Relaxed structures from a DFT study of interstitial H near the interface of monoclinic ZrO2(001) on amorphous SiO2

They can include metastable forms and reference structures, such as a clean host or a free molecule. Learned potentials proposed many of the starting structures, and made any amorphous part.

A periodic cell (HO178Si39Zr50, charge -1), relaxed in r2SCAN:
268
Lattice="11.5549 0 0 0.1303 11.6515 0 0 0 26.6745" pbc="T T T"
O 10.611 1.848 0.103
O 0.559 4.12 0.055
O 2.908 8.707 0.092
O 8.026 8.912 0.106
O 3.493 11.415 0.064
O 1.185 6.804 0.201
O 6.224 4.196 0.31
O 2.799 2.296 0.489
O 9.753 5.351 0.544
O 0.603 9.387 0.49
O 7.513 0.273 0.604
Zr 5.742 11.489 0.687
O 5.481 7.07 0.775
Zr 3.554 6.82 1.006
Zr 10.092 9.081 0.991
Zr 7.838 4.522 1.246
Zr 0.808 2.252 1.251
Zr 9.198 0.789 1.401
Zr 4.783 3.211 1.401
Zr 0.151 5.632 1.604
Zr 2.442 10.179 1.557
Zr 6.877 8.039 1.68
O 1.223 0.323 1.788
O 8.396 2.712 1.814
O 3.671 4.917 1.772
O 5.932 9.809 1.898
O 10.757 7.426 2.031
O 5.513 1.454 2.364
O 10.206 10.779 2.401
O 7.809 6.209 2.477
O 0.922 3.811 2.565
O 3.322 8.437 2.585
O 8.699 8.722 2.731
O 10.914 1.752 2.763
O 6.356 4.033 2.845
O 1.751 6.319 2.818
O 3.911 11.048 2.784
O 3.549 2.858 3.236
O 10.416 5.162 3.246
O 8.187 0.557 3.277
O 1.25 9.809 3.262
O 5.927 7.633 3.507
Zr 0.225 0.004 3.69
Zr 7.215 2.314 3.73
Zr 2.653 4.645 3.75
Zr 9.584 7.032 3.751
Zr 4.888 9.428 3.786
Zr 4.009 1.06 4.05
Zr 8.741 10.389 4.108
Zr 10.953 3.387 4.192
Zr 6.379 5.731 4.202
Zr 1.799 8.005 4.157
O 1.963 0.756 4.452
O 8.94 3.047 4.54
O 4.373 5.402 4.514
O 6.72 10.09 4.489
O 11.338 7.582 4.61
O 5.902 1.333 5.051
O 1.318 3.668 5.136
O 8.287 5.981 5.147
O 10.623 10.653 5.052
O 3.674 8.32 5.192
O 11.262 1.486 5.373
O 6.674 3.807 5.43
O 9.05 8.453 5.403
O 4.429 10.813 5.384
O 2.102 6.124 5.451
O 3.618 2.083 5.924
O 1.369 9.09 5.916
O 8.338 11.426 5.918
O 10.581 4.436 5.997
O 6.005 6.653 6.082
Zr 1.609 1.739 6.355
Zr 8.549 4.087 6.418
Zr 3.964 6.394 6.443
Zr 10.95 8.677 6.403
Zr 6.339 11.039 6.354
Zr 9.972 0.426 6.73
Zr 5.358 2.763 6.759
Zr 7.773 7.394 6.839
Zr 3.125 9.73 6.8
Zr 0.781 5.104 6.852
O 6.798 9.197 7.149
O 2.194 11.553 7.13
O 9.062 2.269 7.182
O 4.43 4.568 7.205
O 11.458 6.928 7.313
O 6.231 1.054 7.69
O 10.947 10.377 7.658
O 1.655 3.37 7.762
O 8.641 5.693 7.825
O 4.021 8.02 7.816
O 0.101 1.277 8.006
O 4.825 10.583 7.992
O 7.078 3.635 8.06
O 2.481 5.934 8.094
O 9.44 8.238 8.068
O 8.83 0.08 8.493
O 1.966 9.348 8.518
O 4.272 2.429 8.582
O 11.256 4.75 8.699
O 6.708 7.072 8.726
Zr 7.977 1.888 8.978
Zr 5.709 8.864 9.018
Zr 1.073 11.188 8.974
Zr 3.349 4.233 9.06
Zr 10.343 6.594 9.193
Zr 4.707 0.597 9.355
Zr 0.154 2.901 9.446
Zr 9.408 9.93 9.363
Zr 7.172 5.25 9.516
Zr 2.508 7.614 9.527
O 2.712 0.173 9.787
O 7.441 9.572 9.786
O 9.705 2.474 9.922
O 5.148 4.9 9.949
O 0.548 7.178 10.041
O 11.259 10.129 10.205
O 6.601 0.865 10.299
O 2.029 3.188 10.376
O 9.038 5.426 10.483
O 4.496 7.766 10.454
O 0.436 0.968 10.618
O 7.401 3.312 10.621
O 5.205 10.317 10.586
O 2.862 5.641 10.705
O 9.759 7.979 10.786
O 2.232 8.939 11.1
O 9.002 11.143 11.079
O 4.318 1.623 11.151
O 11.339 3.891 11.346
Zr 2.268 1.157 11.649
O 6.773 6.166 11.602
Zr 9.292 3.634 11.701
Zr 4.769 5.977 11.717
Zr 7.148 10.555 11.671
Zr 0.15 8.54 11.828
Zr 6.155 2.22 11.859
Zr 3.92 9.561 11.984
H 0.876 10.418 12.003
Zr 10.823 11.489 11.999
Zr 1.57 4.64 12.096
Zr 8.545 7.137 12.444
O 7.546 8.821 12.416
O 3.115 11.248 12.518
O 5.008 3.863 12.591
O 1.485 7.066 12.649
O 10.481 9.775 12.847
O 9.692 1.681 12.924
O 2.54 2.901 12.938
O 7.254 0.696 12.961
O 7.638 3.107 13.148
O 4.05 7.81 13.113
O 9.448 4.965 13.193
O 5.543 10.602 13.185
O 0.665 0.706 13.317
O 3.286 5.49 13.348
O 10.584 7.121 13.27
Si 4.002 3.082 13.621
O 4.769 1.582 13.715
Si 8.286 1.735 13.733
O 0.509 4.874 13.726
Si 2.73 6.991 13.656
Si 10.688 5.647 14.008
Si 5.044 0.033 14.321
O 1.496 9.921 14.342
O 8.192 7.049 14.46
Si 0.832 11.434 14.617
O 3.904 3.563 15.121
O 2.289 7.504 15.145
O 3.955 11.065 15.162
O 10.877 11.155 15.186
O 8.2 1.696 15.365
O 6.128 0.252 15.492
O 10.509 5.419 15.615
Si 1.57 8.88 15.608
O 9.014 9.249 15.712
O 1.564 0.406 15.852
Si 8.34 7.762 15.875
O 11.584 8.744 16.072
Si 10.424 9.897 16.119
Si 6.889 1.397 16.316
Si 2.948 11.173 16.4
O 5.987 2.746 16.536
O 6.88 7.896 16.546
Si 4.592 3.593 16.564
O 2.437 9.664 16.753
O 4.76 5.164 16.898
Si 10.386 5.92 17.138
O 9.186 6.996 17.067
O 3.496 2.944 17.556
O 0.226 6.601 17.608
O 10.339 10.472 17.616
O 3.47 0.276 17.663
O 4.653 7.751 17.741
O 7.217 0.783 17.781
Si 6.16 8.373 17.888
Si 4.249 6.2 18.037
O 6.38 9.966 17.978
O 10.136 4.769 18.304
O 2.673 6.081 18.29
Si 3.093 1.66 18.431
O 1.517 1.636 18.764
Si 7.076 11.18 18.796
Si 1.224 6.471 18.861
Si 10.13 10.739 19.177
O 6.716 7.766 19.303
O 5.047 5.72 19.36
O 8.525 10.818 19.457
O 10.778 0.447 19.576
O 4.003 1.749 19.748
O 1.309 7.864 19.66
Si 10.826 4.458 19.769
O 0.642 5.324 19.846
Si 0.395 1.499 19.929
O 11.202 2.917 20.036
O 10.826 9.543 20.033
O 5.988 11.491 19.954
Si 6.213 6.491 20.158
O 7.457 5.505 20.403
O 1.825 10.264 20.512
Si 0.729 9.055 20.557
Si 4.845 0.811 20.749
O 9.866 4.864 21.014
O 1.191 1.037 21.291
O 3.695 0.02 21.617
O 5.853 1.761 21.569
Si 8.395 5.033 21.631
O 5.545 6.878 21.594
Si 2.217 11.364 21.656
O 5.28 4.255 22.069
O 0.586 8.588 22.107
O 7.796 3.612 22.206
Si 6.285 3.038 22.437
Si 5.099 5.753 22.673
O 8.367 6.202 22.779
O 1.749 10.713 23.089
O 3.6 5.88 23.199
Si 0.78 9.431 23.475
O 6.092 2.509 23.962
O 6.07 5.881 23.962
O 10.899 9.911 24.017
Si 7.474 6.643 24.079
O 7.22 8.217 24.315
O 10.222 0.703 24.394
O 1.722 4.725 24.413
O 11.363 2.993 24.476
O 8.389 10.475 24.542
O 3.563 1.449 24.635
Si 3.237 5.205 24.64
O 1.369 8.482 24.643
O 10.796 5.512 24.817
Si 9.912 10.856 24.861
Si 4.835 2.453 24.961
O 4.164 3.915 24.993
Si 0.347 4.38 25.124
Si 11.208 1.611 25.261
Si 7.376 9.48 25.346
O 8.233 6.064 25.395
O 1.149 1.037 25.687
O 3.467 6.239 25.803
Si 9.788 6.25 25.844
O 6.039 10.268 25.758
Si 2.778 1.089 26.017
O 10.231 7.766 26.055
Si 1.407 8.288 26.247
O 5.269 1.854 26.417
O 10.065 10.851 26.477

A periodic cell (HO178Si39Zr50, charge -1), relaxed in r2SCAN:
268
Lattice="11.5549 0 0 0.1303 11.6515 0 0 0 26.6745" pbc="T T T"
O 10.606 1.861 0.098
O 0.555 4.134 0.052
O 2.905 8.723 0.093
O 8.022 8.924 0.105
O 3.49 11.428 0.066
O 1.185 6.817 0.198
O 6.218 4.212 0.301
O 2.798 2.308 0.492
O 9.75 5.364 0.54
O 0.601 9.399 0.497
O 7.514 0.279 0.613
Zr 5.741 11.504 0.684
O 5.477 7.08 0.785
Zr 3.547 6.834 1.003
Zr 10.087 9.096 0.99
Zr 0.805 2.265 1.246
Zr 7.832 4.538 1.238
Zr 9.199 0.805 1.404
Zr 4.781 3.227 1.398
Zr 0.149 5.648 1.6
Zr 2.44 10.194 1.561
Zr 6.873 8.057 1.68
O 1.216 0.335 1.785
O 8.387 2.724 1.804
O 3.657 4.927 1.762
O 5.923 9.825 1.896
O 10.747 7.439 2.022
O 5.512 1.469 2.363
O 10.207 10.794 2.406
O 7.806 6.226 2.471
O 0.922 3.824 2.56
O 3.321 8.453 2.587
O 8.695 8.742 2.733
O 10.909 1.769 2.754
O 6.35 4.053 2.834
O 1.746 6.339 2.816
O 3.907 11.067 2.789
O 3.562 2.881 3.249
O 10.42 5.182 3.244
O 8.195 0.576 3.29
O 1.259 9.832 3.282
O 5.934 7.659 3.513
Zr 0.22 0.023 3.69
Zr 7.208 2.332 3.722
Zr 2.65 4.663 3.746
Zr 9.581 7.05 3.748
Zr 4.883 9.445 3.788
Zr 4.006 1.075 4.055
Zr 8.742 10.405 4.119
Zr 10.953 3.401 4.182
Zr 6.376 5.749 4.193
Zr 1.797 8.02 4.163
O 1.957 0.789 4.442
O 8.934 3.08 4.519
O 4.368 5.439 4.498
O 6.718 10.115 4.489
O 11.331 7.621 4.596
O 5.904 1.351 5.051
O 1.316 3.687 5.131
O 8.282 6.001 5.14
O 10.632 10.663 5.063
O 3.674 8.343 5.195
O 11.25 1.498 5.363
O 6.667 3.83 5.412
O 2.097 6.146 5.444
O 9.039 8.47 5.407
O 4.425 10.83 5.389
O 3.616 2.075 5.947
O 8.348 11.414 5.949
O 10.576 4.45 5.982
O 1.375 9.064 5.961
O 6.001 6.669 6.082
Zr 1.599 1.738 6.359
Zr 8.547 4.103 6.398
Zr 3.959 6.423 6.438
Zr 10.94 8.706 6.404
Zr 6.34 11.055 6.353
Zr 9.992 0.438 6.748
Zr 5.353 2.793 6.75
Zr 0.776 5.127 6.831
Zr 7.76 7.417 6.835
Zr 3.122 9.761 6.811
O 9.032 2.269 7.147
O 2.146 11.538 7.096
O 4.404 4.589 7.176
O 6.794 9.217 7.162
O 11.427 6.943 7.282
O 6.241 1.073 7.686
O 10.95 10.381 7.679
O 1.654 3.398 7.753
O 8.632 5.716 7.814
O 4.023 8.034 7.823
O 0.095 1.302 7.984
O 7.07 3.671 8.033
O 4.831 10.605 7.994
O 2.472 5.967 8.098
O 9.425 8.256 8.088
O 8.863 0.108 8.552
O 4.347 2.493 8.601
O 11.22 4.787 8.646
O 2.038 9.404 8.61
O 6.699 7.095 8.734
Zr 7.957 1.921 8.957
Zr 5.693 8.883 9.029
Zr 3.341 4.249 9.057
Zr 10.308 6.579 9.149
Zr 1.087 11.207 9.051
Zr 4.747 0.626 9.34
Zr 0.161 2.943 9.404
Zr 9.405 9.945 9.372
Zr 7.139 5.257 9.497
Zr 2.523 7.617 9.534
O 2.722 0.404 9.621
O 7.436 9.581 9.814
O 9.667 2.562 9.858
O 5.13 4.937 9.933
O 0.543 7.161 9.979
O 11.245 10.134 10.218
O 6.657 0.843 10.303
O 2.031 3.218 10.364
O 8.992 5.436 10.479
O 4.468 7.786 10.466
O 0.291 1.199 10.574
O 7.36 3.325 10.6
O 5.168 10.317 10.601
O 2.854 5.642 10.723
O 9.769 7.915 10.833
O 4.353 1.587 11.145
O 2.149 8.865 11.222
O 9.051 11.039 11.203
H 1.441 11.058 11.153
O 11.319 3.974 11.296
Zr 2.261 1.079 11.566
O 6.741 6.159 11.62
Zr 9.28 3.644 11.65
Zr 4.737 5.946 11.736
Zr 7.142 10.521 11.706
Zr 0.111 8.274 11.802
Zr 6.166 2.188 11.857
Zr 10.905 11.577 11.87
Zr 3.886 9.541 12.019
Zr 1.565 4.579 12.111
Zr 8.492 7.051 12.455
O 7.627 8.803 12.458
O 5.004 3.828 12.573
O 3.23 11.269 12.558
O 1.467 6.902 12.677
O 11.106 9.865 12.789
O 9.717 1.643 12.867
O 2.535 2.841 12.923
O 7.272 0.662 12.959
O 7.674 3.074 13.115
O 4.025 7.747 13.109
O 0.71 0.624 13.245
O 9.425 4.948 13.182
O 5.584 10.525 13.222
O 10.577 7.082 13.294
O 3.301 5.421 13.377
Si 3.997 3.027 13.599
O 4.81 1.549 13.702
Si 8.321 1.702 13.703
O 0.467 4.769 13.74
Si 2.729 6.912 13.679
Si 10.672 5.583 14.02
O 1.625 9.87 14.348
Si 5.197 11.65 14.318
O 8.173 6.975 14.471
Si 0.868 11.345 14.549
O 3.908 3.498 15.106
O 10.915 11.089 15.143
O 2.308 7.443 15.163
O 4 11.043 15.193
O 8.24 1.681 15.336
O 6.167 0.238 15.474
O 10.486 5.378 15.625
Si 1.628 8.843 15.621
O 9.069 9.185 15.639
O 1.571 0.362 15.793
Si 8.352 7.727 15.865
O 11.634 8.71 16.058
Si 10.461 9.847 16.089
Si 6.922 1.391 16.288
Si 2.95 11.158 16.391
O 6.022 2.745 16.504
Si 4.615 3.576 16.536
O 6.901 7.913 16.536
O 4.761 5.157 16.85
O 2.469 9.64 16.774
Si 10.383 5.89 17.147
O 9.191 6.977 17.071
O 3.537 2.945 17.557
O 0.232 6.561 17.603
O 10.329 10.42 17.583
O 3.44 0.277 17.661
O 4.666 7.737 17.714
O 7.243 0.782 17.759
Si 6.166 8.375 17.875
Si 4.264 6.183 18.005
O 6.378 9.97 17.971
O 10.127 4.747 18.317
O 2.689 6.069 18.282
Si 3.096 1.67 18.423
O 1.517 1.687 18.747
Si 7.09 11.183 18.777
Si 1.234 6.436 18.856
Si 10.142 10.716 19.143
O 5.078 5.697 19.316
O 6.72 7.765 19.289
O 8.539 10.811 19.434
O 10.804 0.425 19.512
O 3.997 1.743 19.748
O 1.299 7.825 19.664
Si 10.825 4.435 19.777
O 0.658 5.278 19.834
Si 0.397 1.489 19.904
O 6.008 11.508 19.938
O 10.836 9.53 20.011
O 11.174 2.888 20.053
Si 6.219 6.482 20.135
O 7.47 5.51 20.398
Si 0.732 9.032 20.549
O 1.84 10.229 20.5
Si 4.851 0.807 20.74
O 9.875 4.865 21.023
O 1.196 1.008 21.256
O 3.704 0 21.6
O 5.849 1.76 21.572
Si 8.4 5.038 21.631
O 5.531 6.87 21.563
Si 2.227 11.342 21.633
O 5.276 4.256 22.06
O 0.576 8.584 22.103
O 7.793 3.619 22.203
Si 6.282 3.041 22.433
Si 5.094 5.756 22.656
O 8.37 6.21 22.775
O 1.753 10.706 23.072
O 3.599 5.887 23.191
Si 0.778 9.434 23.467
O 6.069 5.895 23.942
O 6.089 2.52 23.961
O 10.9 9.924 24.009
Si 7.473 6.655 24.072
O 7.218 8.229 24.311
O 10.223 0.716 24.39
O 1.721 4.743 24.413
O 11.363 3.007 24.473
O 8.39 10.485 24.54
O 3.561 1.462 24.636
Si 3.238 5.221 24.636
O 1.364 8.494 24.644
O 10.793 5.526 24.814
Si 9.914 10.868 24.858
Si 4.832 2.466 24.96
O 4.161 3.928 24.991
Si 0.345 4.396 25.121
Si 11.206 1.625 25.257
Si 7.375 9.492 25.342
O 8.228 6.076 25.391
O 1.147 1.053 25.688
O 3.471 6.258 25.797
Si 9.784 6.264 25.84
O 6.039 10.283 25.754
Si 2.776 1.101 26.018
O 10.227 7.78 26.051
Si 1.404 8.303 26.248
O 5.268 1.867 26.416
O 10.066 10.863 26.474

A periodic cell (HO178Si39Zr50, charge -1), relaxed in r2SCAN:
268
Lattice="11.5549 0 0 0.1303 11.6515 0 0 0 26.6745" pbc="T T T"
O 10.606 1.851 0.105
O 0.557 4.124 0.056
O 2.901 8.711 0.097
O 8.02 8.915 0.104
O 3.486 11.417 0.062
O 1.179 6.806 0.198
O 6.225 4.199 0.301
O 2.797 2.298 0.492
O 9.752 5.355 0.541
O 0.599 9.391 0.503
O 7.511 0.265 0.629
Zr 5.736 11.494 0.696
O 5.473 7.065 0.79
Zr 3.542 6.826 1.012
Zr 10.084 9.086 0.996
Zr 7.836 4.525 1.241
Zr 0.806 2.254 1.253
Zr 9.2 0.793 1.415
Zr 4.786 3.218 1.405
Zr 0.149 5.634 1.605
Zr 2.439 10.188 1.563
Zr 6.873 8.041 1.679
O 1.215 0.326 1.79
O 8.391 2.714 1.813
O 3.659 4.915 1.762
O 5.92 9.807 1.891
O 10.745 7.426 2.023
O 5.52 1.46 2.372
O 10.213 10.782 2.415
O 7.81 6.214 2.471
O 0.924 3.813 2.566
O 3.321 8.447 2.586
O 8.693 8.735 2.728
O 10.906 1.758 2.763
O 6.353 4.043 2.833
O 1.753 6.332 2.805
O 3.911 11.065 2.777
O 3.566 2.871 3.248
O 8.204 0.569 3.303
O 10.424 5.169 3.252
O 1.263 9.826 3.286
O 5.939 7.651 3.514
Zr 0.223 0.013 3.7
Zr 7.21 2.321 3.727
Zr 2.653 4.654 3.741
Zr 9.579 7.039 3.747
Zr 4.889 9.437 3.78
Zr 4.01 1.066 4.057
Zr 8.749 10.391 4.124
Zr 10.948 3.386 4.189
Zr 6.381 5.738 4.195
Zr 1.8 8.011 4.161
O 1.963 0.781 4.444
O 8.936 3.062 4.532
O 4.37 5.426 4.494
O 6.723 10.119 4.479
O 11.333 7.612 4.592
O 5.911 1.335 5.064
O 1.319 3.669 5.133
O 8.294 5.972 5.144
O 10.639 10.649 5.081
O 3.686 8.321 5.191
O 11.255 1.487 5.379
O 6.666 3.813 5.41
O 2.094 6.128 5.433
O 9.041 8.461 5.393
O 4.428 10.818 5.379
O 3.622 2.071 5.943
O 10.58 4.418 6.002
O 1.38 9.051 5.957
O 8.355 11.397 5.966
O 6.004 6.642 6.08
Zr 6.343 11.057 6.342
Zr 1.611 1.756 6.352
Zr 8.546 4.087 6.411
Zr 3.964 6.41 6.424
Zr 10.941 8.69 6.395
Zr 9.991 0.425 6.765
Zr 5.371 2.778 6.763
Zr 0.78 5.112 6.826
Zr 7.769 7.398 6.819
Zr 3.142 9.734 6.79
O 6.787 9.199 7.13
O 2.178 11.544 7.097
O 9.034 2.246 7.166
O 4.387 4.567 7.179
O 11.411 6.912 7.273
O 6.249 1.053 7.704
O 10.983 10.356 7.706
O 1.652 3.397 7.76
O 8.646 5.71 7.821
O 4.05 8.023 7.816
O 0.108 1.298 8.007
O 7.043 3.658 8.019
O 4.837 10.6 7.984
O 2.451 5.973 8.078
O 9.427 8.261 8.08
O 8.923 0.099 8.598
O 4.31 2.45 8.608
O 2.041 9.383 8.57
O 11.244 4.766 8.692
O 6.729 7.098 8.724
Zr 7.966 1.909 8.971
Zr 3.351 4.26 9.041
Zr 5.754 8.876 8.982
Zr 1.107 11.207 8.951
Zr 10.316 6.577 9.14
Zr 4.74 0.603 9.337
Zr 0.153 2.934 9.439
Zr 9.479 9.916 9.404
Zr 7.196 5.24 9.503
Zr 2.524 7.604 9.49
O 2.731 0.24 9.761
O 7.485 9.617 9.778
O 9.71 2.506 9.91
O 5.145 4.948 9.917
O 0.544 7.208 9.973
O 6.637 0.826 10.31
O 11.365 10.203 10.289
O 2.083 3.149 10.378
O 9.073 5.454 10.518
O 4.47 7.817 10.457
O 0.461 0.992 10.636
O 7.355 3.34 10.593
O 5.222 10.309 10.574
O 2.852 5.656 10.706
O 9.783 8.004 10.822
O 4.35 1.578 11.174
O 2.174 8.931 11.197
O 9.059 11.038 11.227
O 11.35 3.84 11.36
Zr 2.317 1.324 11.565
O 6.776 6.146 11.605
Zr 9.288 3.635 11.67
Zr 4.773 5.907 11.708
Zr 7.139 10.535 11.685
Zr 0.123 8.33 11.782
Zr 6.209 2.188 11.861
Zr 3.979 9.415 11.902
Zr 10.839 11.631 11.934
Zr 1.58 4.607 12.112
Zr 8.5 7.055 12.428
O 7.541 8.793 12.422
O 2.984 11.162 12.449
O 5.063 3.876 12.582
O 1.488 6.979 12.659
O 11.116 9.925 12.814
O 7.269 0.634 13.007
O 9.704 1.625 12.954
O 2.606 2.901 12.975
O 4.065 7.761 13.103
O 7.652 3.069 13.179
O 9.443 4.959 13.197
O 5.455 10.599 13.181
H 2.4 10.835 13.158
O 0.698 0.684 13.316
O 10.579 7.118 13.272
O 3.307 5.453 13.386
Si 4.071 3.113 13.634
O 4.846 1.614 13.71
O 0.499 4.847 13.744
Si 2.743 6.949 13.662
Si 8.292 1.695 13.756
Si 10.682 5.625 14.012
Si 5.054 0.065 14.321
O 1.565 10.035 14.399
O 8.159 6.993 14.452
Si 0.747 11.485 14.669
O 3.965 3.562 15.142
O 2.316 7.557 15.12
O 3.86 11.267 15.113
O 10.801 11.16 15.202
O 8.204 1.653 15.389
O 6.115 0.214 15.524
O 10.501 5.42 15.621
Si 1.628 8.933 15.619
O 9.045 9.185 15.642
O 1.447 0.441 15.939
Si 8.324 7.724 15.854
O 11.64 8.791 16.066
Si 10.411 9.869 16.125
Si 6.893 1.367 16.34
Si 2.908 11.263 16.403
O 6.874 7.914 16.532
O 6.009 2.727 16.571
Si 4.633 3.605 16.591
O 2.506 9.714 16.753
O 4.803 5.18 16.912
Si 10.371 5.913 17.144
O 9.16 6.978 17.065
O 3.519 2.998 17.59
O 0.201 6.614 17.615
O 10.268 10.4 17.628
O 3.461 0.341 17.66
O 4.656 7.756 17.748
O 7.228 0.761 17.804
Si 6.168 8.366 17.893
Si 4.249 6.205 18.043
O 6.399 9.955 18.007
O 10.127 4.759 18.305
O 2.664 6.09 18.257
Si 3.1 1.714 18.456
O 1.525 1.702 18.781
Si 7.081 11.171 18.831
Si 1.217 6.463 18.854
Si 10.125 10.724 19.189
O 6.728 7.737 19.296
O 5.017 5.726 19.382
O 10.803 0.434 19.514
O 8.528 10.826 19.506
O 1.302 7.847 19.669
O 4.013 1.769 19.77
Si 10.816 4.45 19.771
O 0.648 5.296 19.825
Si 0.389 1.503 19.924
O 11.163 2.903 20.05
O 10.834 9.543 20.049
O 5.977 11.488 19.971
Si 6.207 6.478 20.166
O 7.444 5.482 20.404
O 1.836 10.249 20.517
Si 0.736 9.045 20.569
Si 4.845 0.818 20.769
O 9.865 4.881 21.013
O 1.174 1.022 21.282
O 3.686 0.03 21.625
O 5.862 1.76 21.586
Si 8.392 5.035 21.635
O 5.553 6.879 21.603
Si 2.211 11.359 21.659
O 5.289 4.257 22.077
O 0.59 8.582 22.117
O 7.805 3.612 22.218
Si 6.293 3.04 22.452
Si 5.101 5.754 22.683
O 8.358 6.211 22.773
O 1.741 10.714 23.091
O 3.601 5.88 23.201
Si 0.774 9.432 23.483
O 6.095 2.515 23.976
O 6.071 5.886 23.971
O 10.891 9.915 24.014
Si 7.473 6.654 24.081
O 7.214 8.227 24.312
O 10.221 0.708 24.396
O 1.721 4.727 24.413
O 11.358 2.999 24.478
O 8.385 10.483 24.544
O 3.564 1.455 24.639
Si 3.235 5.21 24.645
O 1.363 8.491 24.652
O 10.798 5.52 24.815
Si 9.908 10.862 24.865
Si 4.833 2.458 24.971
O 4.162 3.92 24.996
Si 0.345 4.386 25.126
Si 11.204 1.617 25.264
Si 7.371 9.489 25.348
O 8.236 6.074 25.391
O 1.146 1.043 25.685
O 3.463 6.248 25.804
Si 9.791 6.26 25.844
O 6.035 10.28 25.758
Si 2.774 1.092 26.019
O 10.231 7.776 26.053
Si 1.4 8.293 26.256
O 5.267 1.857 26.424
O 10.062 10.855 26.48
